{"formula": "TiCoNi2Al2", "sg": "Amm2", "xc": "SevenNet-l3i5 (machine-learned potential)", "remark": "doubtful: it relaxed to a cell whose proportions differ from the given one's by over 8%", "formation energy from the elements [eV per atom]": -0.61}
{"formula": "RhAg3", "sg": "No. 65", "xc": "PBEsol", "density ρ [g/cm3]": 11.27, "average nearest-neighbour interatomic distance [Å]": 2.758, "a [Å]": 5.697, "length of lattice vector b [Å]": 7.999, "length of lattice vector c [Å]": 2.758, "mean interatomic distance between silver and its 12 nearest neighbouring atoms [Å]": 2.812}
{"formula": "PtCuAl4 (100) surface", "sg": "No. 97", "case": "d_slab = 6.1 Å", "xc": "PBE", "average nearest-neighbour interatomic distance [Å]": 2.514, "slab thickness between the outermost nuclei [Å]": 4.873, "minimum atomic pair distance r_min [Å]": 2.496}
{"formula": "InGa3Al2N6", "sg": "P3m1", "case": "C substituting for N (next to 1 Ga and 3 In), 16.7% C", "xc": "HSEsol", "remark": "doubtful", "net magnetic moment of the simulation cell (spin only) [μ_B]": 0.120, "largest single-site spin moment (m_max) [μ_B]": 0.068}
{"formula": "Li4GeO4 (lithium orthogermanate)", "sg": "No. 63", "case": "vanadium substituting for Ge, substituted fraction x = 1/4", "xc": "PBE+U", "calculated HOMO-LUMO gap [eV]": 2.131}
{"formula": "HfGeSi4N8", "sg": "No. 6", "xc": "PET-OMAD-S (machine-learned potential)", "atomic volume [Å³/atom]": 11.8}
{"formula": "Ti2Mo2CN", "sg": "No. 119", "xc": "PBEsol", "a [Å]": 4.196, "length of lattice vector c [Å]": 8.421, "density ρ [g/cm3]": 7.026, "average nearest-neighbour interatomic distance [Å]": 2.014, "minimum atomic pair distance r_min [Å]": 1.992}
{"formula": "vanadium aluminum carbide MAX phase", "case": "neutral C on the Al site (C_{Al}), 32-atom host supercell, chemical potentials taken from the elemental phases", "xc": "TPSS", "remark": "doubtful: it includes the strain energy of another functional's geometry", "formation energy [eV]": 3.97}
{"formula": "Si5C2Ge3 (010) surface", "sg": "No. 8", "case": "d_slab = 7.1 Å", "xc": "r2SCAN", "calculated smallest valence-to-conduction band gap at the same k-point [eV]": 0.370}
{"formula": "Ag2CuSn (100) surface", "sg": "No. 31", "case": "d_slab = 6.9 Å", "xc": "PBEsol", "average nearest-neighbour interatomic distance [Å]": 2.782, "slab thickness between the outermost nuclei [Å]": 4.962, "minimum atomic pair distance r_min [Å]": 2.724}
{"formula": "willemite-II silicon nitride", "xc": "PBE0@PBE", "calculated widest gap in the density of states around EF [eV]": 6.223, "calculated HOMO-LUMO gap [eV]": 6.223, "experiment": "Si3N4 (amorphous): band gap 5.0 eV (approximate value)"}
{"formula": "In3PAsSb (100) surface", "sg": "No. 44", "case": "d_slab = 11.1 Å", "xc": "RPBE", "remark": "doubtful: it includes the strain energy of another functional's geometry", "surface energy [J/m²]": 0.33}
{"formula": "PbF2", "sg": "P41212", "case": "(001) surface, 6.0 Å film", "xc": "optB86b-vdW", "electron affinity χ [eV]": 2.04}
{"formula": "ThOSe", "sg": "P4/nmm", "case": "Te substituting for Se, 1 in 8", "xc": "LDA", "remark": "doubtful: it includes the strain energy of another functional's geometry", "substitution energy E_sub [eV]": 1.24}
{"formula": "SnGe2", "sg": "P-3m1", "xc": "PBE", "a [Å]": 4.292, "length of lattice vector c [Å]": 10.50}
{"formula": "FeB-type YNi (010) surface", "case": "d_slab = 4.1 Å", "xc": "revPBE", "remark": "doubtful: it includes the strain energy of another functional's geometry", "surface energy [J/m²]": 1.11}
{"formula": "LuYO3", "sg": "No. 10", "xc": "PBEsol", "formation energy from the elements [eV per atom]": -3.61}
{"formula": "NbMoCo2Si2", "sg": "Pmn21", "xc": "SevenNet-l3i5 (machine-learned potential)", "atomic volume [Å³/atom]": 13.0}
{"formula": "TiSnS2Se2", "sg": "No. 156", "case": "As substituting for S (AsS) (next to 3 Sn), substituted fraction x = 1/8", "xc": "PBE0", "remark": "doubtful", "calculated widest gap in the density of states around EF [eV]": 0.389, "net magnetic moment of the simulation cell (spin only) [μ_B]": 1, "largest single-site spin moment (m_max) [μ_B]": 0.249}
{"formula": "Sn2Mo2S7Se", "sg": "No. 6", "case": "neutral Sn vacancy (VSn) (next to 6 S), 24-atom supercell", "xc": "PBE+D3(BJ)", "density of electronic states g(E) within roughly 0.4 eV on either side of the Fermi level [states/eV per atom]": 0.456}
{"formula": "AlInP6O18", "sg": "No. 1", "xc": "mBJ", "remark": "doubtful", "hole effective mass (harmonic mean over directions) [mₑ]": 3.711}
{"formula": "Li2AgSn", "sg": "No. 225", "case": "neutral Sn vacancy (VSn), 32-atom host supercell, chemical potentials taken from the elemental phases", "xc": "PET-OMat-S (machine-learned potential)", "formation energy [eV]": 0.87}
{"formula": "Cs2NaFeF6 (110) surface", "sg": "No. 225", "case": "d_slab = 6.1 Å", "xc": "PBEsol", "magnetic moment per atom [μB per atom]": 0.50}
{"formula": "Bi2S3", "sg": "R-3m", "case": "sheet, 3 layers", "xc": "HSE06@PBE", "calculated smallest valence-to-conduction band gap at the same k-point [eV]": 1.343, "experiment": "Bi2S3 (Pnma): smallest direct gap 1.7 eV (electrodeposited film)"}